First-principles data

ScHfRhZn (P4mm, #99)
functional: DFT-r2SCAN
density of states at the Fermi level: 0.75 per eV per atom

PtCrTiO₆ (P4₂nm, #102)
functional: DFT-r2SCAN
density of states at the Fermi level: 0.031 per eV per atom